Computed values

Within MACE-MPA-0 (machine-learned potential), vacancy-ordered double perovskite Cs2PdI6 (+2% uniaxial strain along [110], other dimensions held) (remark: without LO-TO splitting) is found to have a highest phonon wavenumber at q = 0 (without LO–TO splitting) of 183 1/cm.

Within DFT-PBEsol, PdNi2 [C2/c] is found to have an average volume per atom of 11.9 Å³/atom.